When CaLiCsCl4 (P21/m) is calculated with r2SCAN+rVV10, the effective mass of electrons along the crystallographic b axis is 0.46 mₑ, the electron effective mass along [101] is 0.49 mₑ and the effective electron mass at 21° to the a direction is 0.74 mₑ.